DFT results

crystal  case  theory  remark  result
fluorinated hexagonal wurtzite (P6_3mc) ZnO(10-10) with 11.9 F/nm²  ligand transfer F* + SiI4 → I* + SiFI3, which hands I to a top Zn atom (originally bonded to 4 F and 1 O), lateral cell area of 1.34 nm²  r2SCAN+rVV10  not checked against measurements; the surface is metastable, as it has a lower form  adsorption energy before reaction (negative if bound) -0.71 eV; reaction energy (from the separated reactants to the separated products) -1.37 eV; reaction energy (from the separated reactants to the adsorbed products, before desorption) -1.99 eV; desorption energy of the gaseous product 0.62 eV
solid Dy(thd)3(bipy)  molecular crystal in the P-1 structure, primitive cell of 2 formula units  PBE0-D4//rev-vdW-DF2  the same calculation in rev-vdW-DF2 missed its lab check on differences between like compounds; melting and decomposition are ignored; this method overstates metal-organics' vapor pressures, on average over tenfold  log10 of the vapor pressure in Pa (25 °C) -6.9; log10 of the vapor pressure in Pa (175 °C) 3.1; log10 of the vapor pressure in Pa (225 °C) 5.0; log10 of the vapor pressure in Pa (275 °C) 6.6; sublimation temperature at a vapor pressure of 1 Torr 428 K
Ca/Hf co-substituted wurtzite AlN with cation-site fractions of 16.7% Ca and 16.7% Hf  (0001) layer under equibiaxial strain of -1%, one Al32Ca8Hf8N48 special quasi-random cell, domain-wall-free polarity inversion through the h-BN-like layered structure  r2SCAN+rVV10  -  volume per cation site (at the transition state) 21.80 Å³; c/a ratio (at the transition state) 1.447; theoretical band gap (at the transition state) 1.34 eV
reaction SiH3CH3* → SiH2CH3* + H* on Si-terminated MnP-type RhSi(011) (axes b < a < c) precovered with 4.4 CH2CHCH2 per nm²  simulation cell of 1.58 nm² in the surface plane  harmonic transition-state theory on RPBE//rev-vdW-DF2  the barrier may be too high, as the path starts above the reactants' lowest state; the saddle is mainly another motion than the bond's breaking  log10 of the backward rate constant in s⁻¹ (300 °C, per site at unit coverages) -0.4; log10 of the reaction probability per collision from the gas (300 °C, if the layer doesn't block it) -23.3